Simulation summary

Formula & Functional & Remark & log10 k_fwd (s⁻¹) at 200 °C & log10 k_fwd (s⁻¹) at 300 °C & log10 k_fwd (s⁻¹) at 400 °C & log10 of the site-normalized backward rate constant in s⁻¹ at unit coverages, 300 °C & Reactive sticking coefficient at 300 °C (log10) \\
\hline
scission of surface-bound N₂ to 2 surface-bound N atoms on the Ni/Si termination of NiSi(111) & harmonic transition-state theory on r2SCAN+rVV10//rev-vdW-DF2 & the same calculation in rev-vdW-DF2 missed its lab check on barriers & 1.8 & 3.9 & 5.3 & -7.4 & -9.7 \\